DFT results

r²SCAN, on the structure from r²SCAN0 gives FeSi-type RuSi [No. 198] a r2SCAN electronic dielectric constant ε∞ of 34.06.
r²SCAN gives orthorhombic zirconium niobium silicide ZrNbSi [No. 62] a λ × mean-squared phonon energy from r2SCAN (SOC correction included, if any) of 222 meV² and an electron-phonon-coupling-weighted log-average phonon energy of 22.6 meV.
r²SCAN, Reuss's bound at 300 K predicts that cubic cobalt nickel silicide Co₃NiSi₈ [No. 221] has a bulk modulus (Reuss bound) at 300 K calculated with r²SCAN of 185.6 GPa.
r²SCAN+U gives rhombohedral Ni₂Ge₃O₈ [No. 166] a mass density of 5.48 g/cm3 and an energy relative to the most stable decomposition products of 103 meV per atom.
r²SCAN gives the orthorhombic Zn₂BaAs₂ (103) surface (remark: may be polar) a surface energy of 0.74 J/m^2.
Boltzmann equation in PET-OMat, on a structure that the potential relaxed and DFT didn't predicts that CaCu(SeO3)2 [C2/c] (temperature: 300) (remark: without scattering by spins) has a MLIP-BTE κl ∥ b at 300 K of 2.78 W/m-K and a κL,c(300 K) from MLIP + phonon BTE of 2.03 W/m-K.
Boltzmann equation in the hybrid HSE06 gives monoclinic manganese tungsten oxide MnWO₄ [No. 13] (temperature: 300) (remark: without scattering by spins) an average κL at 300 K (HSE06, BTE) of 4.43 W/m-K, a κL along the lowest-κ direction at 300 K (HSE06, BTE) of 2.73 W/m-K and a HSE06 Boltzmann-transport lattice thermal conductivity anisotropy (highest/lowest direction) at 300 K of 2.36.
r²SCAN gives the (041) surface of GdTaB4 [Pbam] a work function Φ of 3.84 eV.
r²SCAN+rVV10 gives Mg3MnTe4 [P-3m1] a formation energy of -0.88 eV atom⁻¹.
HSE gives orthorhombic InAsSe [No. 62] a theoretical minimum direct energy gap of 1.21 eV.
Boltzmann equation in r²SCAN gives orthorhombic ordered ZnSn₀.₅Ge₀.₅N₂ [No. 31] an off-diagonal fraction κOD/κL at 300 K (BTE, r2SCAN) of 0.39 %, a κL,max/κL,min at 300 K (r2SCAN, BTE) of 1.21, a lattice contribution to the thermal conductivity along the least conducting axis at 300 K, calculated by solving the BTE with the r²SCAN functional of 39.21 W/m-K, a mean relative spectral width of the phonon modes at 300 K from Boltzmann transport theory at the r²SCAN level of 0.57 % and a r²SCAN-calculated mean κph at 300 K of 44.7 W/m-K.
r²SCAN+rVV10 predicts that orthorhombic sodium zinc selenide Na₂ZnSe₂ [No. 72] has a κ_lat along the a axis at 300 K from the phonon Boltzmann equation in r2SCAN of 1.54 W/m-K, a lattice thermal conductivity along the b axis at 300 K (BTE, r2SCAN) of 1.04 W/m-K, a c-axis lattice thermal conductivity at 300 K from the Boltzmann transport equation with r2SCAN of 1.34 W/m-K, a Λ at κ_cum/κL = 0.5 (r2SCAN phonon BTE, 300 K) of 16.6 nm, an isotropic average of the lattice thermal conductivity tensor at 300 K without isotopic disorder (phonon Boltzmann equation, r2SCAN meta-GGA) of 1.31 W/m-K and a four-phonon scattering fraction for heat-carrying modes at 300 K from the Boltzmann transport equation with r2SCAN of 15.2 %.
r²SCAN predicts that K2ZrTe3 [P21/c] has a bulk modulus B0 of 17 GPa.
HSEsol gives monoclinic ordered In₀.₅GaAl₀.₅O₃ [No. 15] a formation energy of -2.23 eV atom⁻¹.
AMSET without the carriers' screening of phonons (r²SCAN's bands fitted to HSE06's, with spin-orbit coupling) predicts that orthorhombic barium zinc selenide Ba₂ZnSe₃ [No. 62] has a fraction of electron scattering due to polar phonons in the pure crystal at 900 K of 97 %, an n-type power factor anisotropy at 900 K (AMSET, best-axis peak over worst-axis value at the same doping) of 47.2, an AMSET power factor at 900 K and optimal electron doping along the most favourable axis of 11.9 μW/(cm K²), an electrical conductivity at an electron concentration of 10¹⁹ cm⁻³ and 900 K (AMSET) of 12 S/cm and a μn from AMSET at 900 K and 10¹⁹ electrons/cm³ of 8 cm²/Vs.
r²SCAN predicts that the orthorhombic ruthenium silicide Ru₅Si₃ (001) surface [No. 55] has a surface energy of 2.27 J/m^2.